Computed values

r2SCAN on HSE06 geometries run on hexagonal GaN, Ga-site Re (ReGa), charge +2, spin 1, about C3v symmetry, nucleus: Ga with 4 N at 1.92 to 2.02 Å, 3.25 Å from the atom with the most spin, mean of 6 alike (remark: the isotropic part lacks core polarization; in a test radical the isotropic part was over 25% off the all-electron value) finished: A_iso(⁶⁹Ga) = 44.8 MHz, b(⁶⁹Ga) (axial hf term, A∥ = a + 2b) = 3.48 MHz